[PBEsol] MgCd3Te4 [R3m] (remark: without LO-TO splitting): ω_max(Γ) = 259 cm⁻¹
[optB88-vdW] ZrRuNiMg [F-43m], on the lattice of ZrRuNiIn: near-Fermi-level density of states (DOS, window half-width ≈ 0.2 eV) = 0.392 states/eV per atom, ⟨v_F⟩ = 3.222 10⁵ m/s
[PBEsol] Ca2AuSb [P4/mmm]: crystallographic density D_x = 6.592 g cm⁻³, mean nearest-neighbour distance = 3.197 Å, lattice parameter a = 5.146 Å, cell parameter along the c axis = 3.795 Å, Ca-site bond length averaged over the 8 nearest neighbours = 3.197 Å
[MACE-MPA-0 (machine-learned potential)] HfTaIn4 [P4/mmm], biaxially strained by +2% in the (001) plane (remark: without LO-TO splitting): ω_max(Γ) = 167 cm⁻¹
[PET-OMAD-S (machine-learned potential)] Y2PtAu [Fm-3m]: polycrystalline longitudinal sound velocity = 3.739 km/s, polycrystalline transverse sound velocity = 1.844 km/s, θ_D^el = 222.3 K
[HISS] Mg2PbS3 [P-3m1]: calculated minimum direct band gap = 2.971 eV
[PET-MAD-S 1.6 (machine-learned potential)] AgIn2PSe2 [I-4m2], biaxially strained by +1% in the (001) plane (remark: without LO-TO splitting): ω_max(Γ) = 306 cm⁻¹
[r2SCAN-L] K2MgZn2Se4 [C2/m]: orientationally averaged effective hole mass (harmonic average) = 1.068 m_e
[rev-vdW-DF2] InAlSn2 [P4/mmm]: volume per atom = 25.1 Å^3/atom
[RS-DDH] Sr4PbO5 [I4]: calculated band gap = 4.40 eV
[optPBE-vdW] HgPbSe [P3m1] (remark: doubtful: it relaxed to a cell whose proportions differ from the given one's by over 8%): lowest optical-branch frequency at the BZ center (negative for an imaginary mode) = 40.38 cm⁻¹
[PBEsol] TlInZnSiTe4 [I222], uniaxially strained by +0.5% along [100]: volume per atom = 28.6 Å^3/atom
[optB86b-vdW] Sc2ZnGeO6 [R3]: calculated band gap = 3.35 eV
[rSCAN] LiNbO3-type MgTiO3 [R3c] (remark: doubtful): electron effective mass = 1.85 m_e
[PET-OMAD-S (machine-learned potential)] AlB3N4 [P-43m]: lattice thermal conductivity (κ_xx + κ_yy + κ_zz)/3 at 300 K = 141.8 W m-1 K-1, direction-averaged lattice contribution to the thermal conductivity at 300 K with every element isotopically pure = 150.3 W m-1 K-1
[r2SCAN] PtCuAgSb [F-43m]: crystallographic density D_x = 11.97 g cm⁻³, mean nearest-neighbour distance = 2.802 Å, lattice parameter a = 6.471 Å, Cu-site bond length averaged over the 8 nearest neighbours = 2.802 Å